First-principles data

We ran optB88-vdW//PBE0-D3(BJ) on the gas-phase reaction Rh(CH2CHCHCH2)Cp → RhCp + CH2CHCHCH2 (remark: not checked against measurements) and found that its ΔH_rxn at 298 K is 332.8 kJ/mol.
We ran hybrid DFT (HSE06) on O-site P (P_O) in alpha-quartz SiO2 (spin magnetic moments of 1 and 0 μB in charge states 0 and -1, respectively) (remark: such values missed their lab check) and found that its Franck–Condon shift d_FC in charge state 0, from the geometry of charge state -1 is 1.01 eV, its dimensionless Huang–Rhys coupling constant S for the defect relaxing in charge state 0 from its charge -1 geometry is 19, its effective mode energy in charge state 0, one-dimensional 0/-1 configuration coordinate is 41 meV, its Franck–Condon shift d_FC in charge state -1, from the geometry of charge state 0 is 1.00 eV, its dimensionless Huang–Rhys coupling constant S for the defect relaxing in charge state -1 from its charge 0 geometry is 19 and its effective mode energy in charge state -1, one-dimensional 0/-1 configuration coordinate is 42 meV.
We ran transition-state theory on optB88-vdW//r2SCAN+rVV10 on HfI4 adsorbed on a full inhibitor layer of trimethoxy(propyl)silane (bound by Si(nPr)(OMe)3 + H* → SiC5H13O2* + CH4O; 2.5 per nm²) on a-HfO2 (6.7 OH/nm²) (supercell area 1.19 nm², p_gas = 10 Pa) (remark: not checked against measurements; one patch of a glass that a learned potential made; with estimated vibrations) and found that its log10 of the equilibrium fractional coverage by the intact molecule at 250 °C, ignoring reactions is -7.8.
We ran PBEsol ΔSCF on r2SCAN+rVV10 geometries on a Cl atom (in BCl2; bonded to B) of reacted BCl3 (split into BCl2 (on Co and Si) and Cl (on Co and Si)) on bare CoSi2(111), ending in a Si-Co-Si trilayer (coverage 0.91 per nm²) (remark: its lab check passed, but had no case like this; other products may be lower) and found that its E_B(Cl 2p3/2) (E_F = 0, calibrated to one experimental line) is 199.07 eV.
We ran ωB97M-V/SMD//B3LYP-D4 on the aqueous cleavage of the Ge-Ge bond of Ge(OH)3-GeH3 (a cluster model of germanium) by water (3 further explicit waters, in pure water, an alternative to the lowest path found, direct path with no adduct) (remark: this method missed its lab check; ωB97M-V's barriers for Ge and SiGe are far above those from measured etch rates) and found that its overall free-energy barrier ΔG‡ (25 °C, largest climb from the reactants or any earlier minimum) is 160.3 kJ/mol.
When GaEt3 adsorbed on bare RuAl(110) (adsorbed as the whole molecule, 1.00 per square nanometre) is calculated with r2SCAN+rVV10 (remark: partly dissociated, with a bond stretched by over 18%; at best metastable, as a reacted form is lower in r2SCAN+rVV10), the surface deformation energy is 0.34 eV, the deformation energy of the adsorbate is 2.12 eV, the adsorbate-surface interaction energy E_int at the adsorbed geometry is -4.88 eV and the adsorption energy contribution from nonlocal vdW correlation is -0.79 eV.
We ran rev-vdW-DF2 on CH3C(CH3)O adspecies on the Si termination of C54 TiSi2(111) (remark: this method missed its lab check) and found that its adsorption energy E_ads (negative = bound) is -1.17 eV and its ΔE_f (vs. CH4(g), H2O(g), H2(g)) is 1.70 eV.
We ran r2SCAN on r2SCAN+rVV10 geometries on the reaction Hf-O + H2 → Hf-H + H-O of one molecule with one Hf-O bond in amorphous HfSiO4 (at one 2.06 Å bond picked as typical, with the attacked Hf bonded to 6 O, and the leaving O to 3 Hf at angles of 111° and 115° to the bond) (remark: not checked against measurements; a learned potential made the glass; the search is unsure in glasses with a metal) and found that its pre-reactive complex energy relative to the separated reactants (free molecule and empty glass) is 0.08 eV.
When an oxygen–magnesium divacancy (Vac_O–Vac_Mg) in MgO (charge -1, spin 1/2, about C4v symmetry, nucleus: O with 6 Mg at 2.09 to 2.11 Å, 6.33 Å from the atom with the most spin, mean of 4 alike) is calculated with DD-PBE0 on HSE06 geometries, the ¹⁷O isotropic hyperfine coupling constant is -1.14 MHz, the ¹⁷O axial hyperfine parameter b with A∥ = a + 2b is -0.12 MHz, the ¹⁷O NQCC is 0.10 MHz and the N↑ − N↓ in the atom's Voronoi cell is 0.001 electrons.
When an In atom (bonded to 6 O; 2.73 Å from the defect) at interstitial H (charge -1; as a hydroxyl; nearest metals Zn at 2.4 Å, Zn at 2.6 Å, In at 2.7 Å, In at 2.7 Å and Zn at 2.8 Å) in amorphous mixed oxide of indium, gallium and zinc in the atomic proportions 2:1:3 is calculated with HSE06 on r2SCAN geometries (remark: such values missed their lab check, which had only other elements; a learned potential made the glass; it may ionize in a larger cell; metals trap two of the electrons, and in HSE06 such forms are almost never as stable as charge +1; includes a lasting rearrangement of the glass), the quadrupole coupling constant C_Q of ¹¹⁵In is -318 MHz.
We ran r2SCAN+rVV10 on H2 adsorbed on the Ru(0001)(2×2)-O surface with O in hcp hollows at 1/4 ML (adsorbed as the whole molecule, 0.99 per square nanometre) (remark: not checked against measurements; partly dissociated, with a bond stretched by over 18%) and found that its adsorption energy (negative if bound) is -0.70 eV.
We ran rev-vdW-DF2 on the elementary step AlH(CH3)2F* + TiF3* → Ti(CH3)F3* + AlH(CH3)F* on Al-terminated Al3Ti(110) (remark: this method puts whole depositions too far uphill) and found that its energy change of the surface reaction, each species adsorbed on its own is -0.68 eV.
We ran PBEsol at r2SCAN's lattice on O in an interstitial position (O_i) in AlN (q = -2, C3v) and found that its average distance between the defect O atom and 3 neighboring Al atoms is 1.819 Å.
When V_O defect in the interface region of HfO2 on Si(001) (2.6 Å inside the a-HfO2 layer, measured from interface 2 at the lower Si (001) face, site with 3 Hf neighbours) is calculated with HISS (remark: one site in one model; one charge is only metastable; the glass itself may hold the carrier; the same calculation in HSE06 missed its lab check), the thermodynamic transition level ε(+1/0) relative to the Si valence band maximum is 1.86 eV.
We ran BEEF-vdW on rescaled rev-vdW-DF2 geometries on a single Pt-for-Rh substitution 0.8 Å deep in Si-terminated RhSi(011) (MnP prototype) (lattice constants ordered b < a < c) (remark: the same calculation in rev-vdW-DF2 missed its lab check on pure metals) and found that its energy to replace one rhodium atom with platinum using the elemental solids as reservoirs is -0.04 eV and its E_seg (vs. equivalent site 3.3 Å deep, negative when this site is preferred) is -0.23 eV.
When the chlorine–antimony neutral-atom pair in isolation (positive sign corresponds to δ+ on Sb, lowest electronic state obtained) is calculated with scalar-relativistic r2SCAN, the dipole moment μ at an interatomic distance of 0.6 Å is -1.58 D, the dipole moment μ at an interatomic distance of 0.7 Å is -1.14 D, the dipole moment μ at an interatomic distance of 0.8 Å is -0.56 D, the dipole moment μ at an interatomic distance of 0.9 Å is -0.82 D, the dipole moment μ at an interatomic distance of 1 Å is -1.43 D and the dipole moment μ at an interatomic distance of 1.1 Å is -2.04 D.